Calculated properties

r²SCAN ΔSCF on r²SCAN+rVV10 geometries gives a Cl atom (in Cl5Si2; bonded to Si; accepting an H bond from O; one of 4 alike) of the adsorbed product of the step O-H* + Si2Cl6 → O-Si(SiCl3)Cl2* + HCl (SiCl3 = trichlorosilyl) on (0001) face of hexagonal-phase La₂O₃ after hydroxylation, with OH at an areal density of 10.0 nm⁻² (adsorbed at an areal density of 0.83/nm²) (remark: not checked against measurements; one of several forms of this termination; the surface is metastable, as it has a lower form; the product may have lower forms) an initial-state contribution to the chlorine 2p3/2 chemical shift from chlorine bonded to silicon in Si₂Cl₆ vapour of -2.30 eV.

r²SCAN ΔSCF on r²SCAN+rVV10 geometries gives a Cl atom (bonded to W, and to 2 Mo of the surface) of intact adsorbed WCl5 on Mo(110)-(2×1) with 0.5 ML of O in threefold hollow sites (adsorbed at an areal density of 0.89/nm²) (remark: not checked against measurements; partly dissociated, with a bond stretched by over 18%; at best metastable, as a reacted form is lower) a Cl 2p3/2 BE shift, initial-state part (adsorbate-free surface WF added, reference: Cl bonded to H in gas-phase HCl) of 0.63 eV.